r2SCAN meta-GGA run on Gd3AlC [Pm-3m] finished: density = 7.02 g/cm³, energy above competing phases = -4 meV/atom, cohesive energy = 5.05 eV/atom, states at Fermi level = 0.08 per eV per atom